Simulation summary

Compound & Space group & Theory & Result \\
\hline
beta-AuSe & C2/m & r²SCAN+rVV10 & Δa/a$_{0}$ in percent at a ΔV/V$_{0}$ of 1% 0.87; percent change in lattice parameter b per 1% change in volume 0.01; percentage change in lattice constant c for a volume change of 1% -0.01 \\
BiSiTe$_{3}$ & #162 & r²SCAN+rVV10 & Δa/a$_{0}$ in percent at a ΔV/V$_{0}$ of 1% 0.16; percentage change in lattice constant c for a volume change of 1% 0.68 \\
ordered W$_{0.5}$Mo$_{0.5}$S$_{2}$ & #164 & r²SCAN+rVV10 & Δa/a$_{0}$ in percent at a ΔV/V$_{0}$ of 1% 0.10; percentage change in lattice constant c for a volume change of 1% 0.80 \\
hexagonal Ge2Sb2Te5 & P-3m1 & r²SCAN+rVV10 & Δa/a$_{0}$ in percent at a ΔV/V$_{0}$ of 1% 0.21; percentage change in lattice constant c for a volume change of 1% 0.58 \\